With r2SCAN with half a core hole, we obtain for an O atom (neighbours Ga at 1.87 Å (which has 4 O), Ga at 1.88 Å (4 O), Zn at 2.16 Å (5 O); 1.51 Å from the defect) at an O vacancy (charge +2; the missing O was bonded to 2 In, 1 Ga and 1 Zn; nearest metals Zn at 1.9 Å, Ga at 2.0 Å, In at 2.4 Å, In at 2.6 Å and Ga at 3.3 Å) in amorphous InGaZnO_x (In/Ga/Zn molar ratio 2/1/2) (remark: such values missed their lab check; a learned potential made the glass) a defect-induced shift of the same atom's O K-edge onset of -0.49 eV and an O K-edge XANES centroid shift (same atom, with defect minus without) of -0.76 eV.

Calculations on a 5-layer stack of MoS2 in AbA CaC AcA CaC AbA stacking (sites lettered from the bottom, anions in capitals) with rev-vdW-DF2 (remark: not checked against measurements) yield an E$_{VBM}$ − E$_{vac}$ (top side) of -5.598 eV and a CB edge position vs. top vacuum level of -4.658 eV.

With LC-ωPBE-D3(BJ)/SMD//B3LYP-D4, we obtain for the aqueous reaction H2O2 + GeH2(OH)(SiH3) → H2O + GeH2(OOH)(SiH3) (undissociated molecules at 1 mol/L in pure water, no explicit solvent) (remark: checked against only a few measurements) a ΔG$_{rxn}$ at 25 °C of 8.2 kJ/mol.

With PBE0-D3(BJ), we obtain for the gas-phase reaction SbI3 + HF → SbFI2 + HI a magnitude of the imaginary vibrational frequency at the first-order saddle point of 496 1/cm, a R$_{TS}$(F-H) for bond breaking of 1.172 Å, a R$_{TS}$(Sb-I) for bond breaking of 3.270 Å, an interatomic distance between iodine and hydrogen in the transition state, for the bond that forms of 1.872 Å and an interatomic distance between antimony and fluorine in the transition state, for the bond that forms of 2.105 Å.

With HISS, we obtain for vacant O site near the boundary between non-crystalline Al$_2$O$_3$ and non-crystalline InGa$_3$Zn$_2$O$_8$ (interface 2, depth 5.0 Å into a-InGa$_3$Zn$_2$O$_8$, CN(Ga) = 2, CN(Zn) = 2, Fermi energy at the a-InGa$_3$Zn$_2$O$_8$ VBM, molecular O$_2$ as reference) (remark: one site in one model; not converged with the cell's size; a lower structure may be missing; not checked against measurements) an E$_f$ (q = +2) of -3.00 eV.

Calculations on the etch step (*O)2SiF(OH) + HF(g) + HF(g) → (*O)SiF2(OH) + *OH + HF(g) (HF breaking the Si-O back bond, with a second HF as the proton's relay) on amorphous SiO$_2$ with an OH coverage of 4.1 nm⁻² (Si site with initial d(Si–F) = 1.59 Å and d(Si–O) = 1.59, 1.61, 1.63 Å, 1.45 nm² supercell) with ωB97M-V//r2SCAN+rVV10 (remark: r2SCAN+rVV10 missed its lab check on barriers; one patch of a glass that a learned potential made; one site of one small amorphous model; the reference surface relaxed to a lower form; the surface is metastable, as it has a lower form) yield an activation energy from the adsorbed state of 0.97 eV, a transition state energy with respect to the separated reactants of -0.14 eV and a reverse barrier from the adsorbed products of 0.82 eV.

Calculations on the gas-phase dissociation ZnMe(CH2Ph)⁺ → ZnMe⁺ + CH2Ph with ωB97M-V//ωB97X-D3(BJ) (remark: not checked against measurements) yield a ΔE$_{diss}$(0 K) of 2.29 eV.

Calculations on an ordered monolayer of the phosphonic acid C11H26NO3P (R-PO(OH)2 → RPO3H* + ½ H2, R = 11-aminoundecyl) on adsorbate-free Ru(0001) surface with BEEF-vdW on rev-vdW-DF2 geometries (remark: this kind of calculation missed its lab check) yield an energetically most favorable coverage on a per-molecule basis (out of 3.17, 3.97 and 4.54) of 3.17 molecules/nm².

Calculations on an O atom (bonded to 1 In, 1 Ga and 2 Zn at 1.91 to 2.13 Å) in InGaZnO$_4$ (amorphous, quench rate = 3 K/ps) (quenched, defect-free, sample ID 1) with HSE06 on r2SCAN geometries (remark: such values missed their lab check; a learned potential made the glass) yield a ¹⁷O C_Q of -2.91 MHz.

With one-shot HSE06 on r2SCAN+rVV10 orbitals and geometries, we obtain for a free-standing (-111) film of 5 cation layers cut from monoclinic (P21/c) HfO2 (at +3% biaxial strain, bare) (remark: not checked against measurements; the k-mesh can miss a band edge) an E$_{vac}$ − E$_{VBM}$ averaged over both surfaces of 7.46 eV, an E$_{ea}$ averaged over the two sides of 1.94 eV and a computed band gap (counting any surface states) of 5.51 eV.

With r2SCAN+rVV10//rev-vdW-DF2, we obtain for the (211) face of cubic AlMo$_3$ (Pm$\bar{3}$n) (outer planes as cut: Al2Mo2/Mo2/Mo2/Al2Mo2 at depths of 0.0/0.5/1.5/2.0 Å) (remark: not checked against measurements) a surface energy σ (at mid-range chemical potentials) of 3.51 J m-2.

With r2SCAN+rVV10, we obtain for a single W adatom on W(110) with 25% of the surface-layer atoms replaced by Cu (remark: the added element's arrangement is assumed) an energy change on exchange with a surface atom of -1.959 eV.

With r2SCAN+rVV10, we obtain for the reaction WCl5 → WCl4* + Cl* (dissociative adsorption) on clean copper (111) surface (A = 0.88 nm² per surface cell) a TS bond length of the W–Cl bond that is cleaved of 3.20 Å and a minimum possible magnitude of the imaginary frequency at the saddle point of 73 1/cm.

With ωB97M-V//r2SCAN+rVV10, we obtain for TiCl$_4$ on an isolated monolayer of WS$_2$ (intact molecule, surface coverage 0.72 nm^-2) (remark: not checked against measurements) an adsorption energy, defined as E(adsorbate/surface) − E(surface) − E(free adsorbate) of -0.51 eV.

Calculations on the Σ3 (112)[1-10] symmetric tilt grain boundary in bcc Mo with DFT (r2SCAN) yield a largest interstitial void radius, measured to the nearest nucleus of 1.95 Å.

Calculations on a Cl atom (bonded to Si, and to Si of the surface) of intact adsorbed SiCl4 on pristine (010) facet of Pnma NiSi (smallest lattice constant b) (adsorbate coverage of 0.89 per nm²) with r2SCAN ΔSCF on r2SCAN+rVV10 geometries (remark: its lab check passed, but had no case like this; the thin slab distorts; the surface is metastable, as it has a lower form; at best metastable, as a reacted form is lower) yield a binding energy of the Cl 2p3/2 photoemission line (zero at the Fermi level, calibrated using one measured line) of 199.71 eV.

With DFT (PBEsol), we obtain for rhombohedral InPbRh$_3$S$_2$ (R$\bar{3}$m) (cell and coordinates from the r²SCAN meta-GGA) a Fermi velocity averaged over the Fermi surface of 3.71 ×10⁵ m/s.

Calculations on Hf on Si's site in 3C-SiC (F-43m) (neutral, 1e20 defects/cm³) with HSE06 (partly with r2SCAN force constants) + T-matrix and Boltzmann transport (remark: the same calculation in r2SCAN missed its lab check; from a small supercell, whose images affect the defect strongly) yield a mean phonon-defect scattering rate at 2 THz (mass perturbation only) of 2.9 ns⁻¹, a mean phonon-defect scattering rate at 3 THz (mass perturbation only) of 34 ns⁻¹, a mean phonon-defect scattering rate at 4 THz (mass perturbation only) of 520 ns⁻¹, a mean phonon-defect scattering rate at 6 THz (mass perturbation only) of 150 ns⁻¹, a mean phonon-defect scattering rate at 8 THz (mass perturbation only) of 67 ns⁻¹ and a mean phonon-defect scattering rate at 12 THz (mass perturbation only) of 63 ns⁻¹.

Calculations on an O atom (neighbours Ga at 1.89 Å (which has 5 O), In at 2.02 Å (6 O), In at 2.19 Å (5 O)) in amorphous oxide of In and Ga in the atomic ratio 1:1 (sample 1, generated by quenching, no defect introduced, smeared by 1 eV, energy axis anchored to the peak position measured for ZnO) with r2SCAN with half a core hole (remark: such values missed their lab check; a learned potential made the glass) yield an O K-edge XANES onset energy at σ = 0.25 Mb of 531.34 eV, an intensity-weighted mean energy of the O K-edge absorption (528–548 eV) of 538.85 eV, an energy position of peak 1 of 3 in the O K-edge X-ray absorption near-edge structure of 533.8 eV, an energy of the 2nd of 3 peaks in the O K-edge XANES of 540.0 eV and an O K-edge photoabsorption peak location (no. 3 of 3) of 542.4 eV.

Calculations on one triplet O2 molecule in amorphous Si$_{36}$O$_{75}$H$_6$ cell representing SiO$_2$ with one OH per six silicon atoms (most favorable site in one cell, center to nearest glass atom 2.93 Å before insertion, shortest contact after insertion 2.77 Å for O–H, no thermal motion) with r2SCAN+rVV10 (remark: the glass is a bond-switching model; the search can miss sites where the gas takes an electron or reacts) yield a highest harmonic frequency from the guest-only partial Hessian of 1630 1/cm, a guest harm. vib. freq. (2nd highest, glass fixed) of 120 1/cm, a harmonic vibrational frequency of the guest's 3rd highest mode with the glass atoms frozen of 110 1/cm, a 4th highest guest harmonic frequency in the frozen-host approximation of 90 1/cm, a 5th highest guest harmonic frequency in the frozen-host approximation of 80 1/cm and a 6th highest guest harmonic frequency in the frozen-host approximation of 70 1/cm.

With r2SCAN + T-matrix and Boltzmann transport, we obtain for $\mathrm{Co_{i}}$ in cubic C (Fd$\bar{3}$m) (q = -1, no scattering by free electrons or holes) (remark: this method missed its lab check on dopants that give free carriers; rough, as it's largely extrapolated to long waves) a k$_L$ (300 K, defect conc. 1e21 cm⁻³) of 110 W m-1 K-1.

Calculations on the reaction Ti(NH2)Br4* → Ti(NH)Br4* + H* on N/Ti-terminated TiN(100) with r2SCAN+rVV10//rev-vdW-DF2 (remark: the same calculation in rev-vdW-DF2 missed its lab check) yield an activation energy from the adsorbed reactant of 1.31 eV.

With r2SCAN on HSE06 geometries, we obtain for $\mathrm{Mg_{Si}}$ in diamond cubic Si (Fd$\bar{3}$m) (charge 0, spin 1, about C3v symmetry, nucleus: Si with 3 Si at 2.32 to 2.33 Å and 1 Mg at 2.61 Å, with the most spin, mean of 3 alike) an atomic spin population (Voronoi partitioning) of 0.264 electrons.

With scalar-relativistic LDA, we obtain for an isolated pair of neutral Ag and Pt atoms (lowest electronic state found, head-on collision, by centre-of-mass energy) (remark: not checked against measurements) a r$_{min}$ at 300 eV of 0.981 Å, a r$_{min}$ at 1000 eV of 0.743 Å and a r$_{min}$ at 3000 eV of 0.547 Å.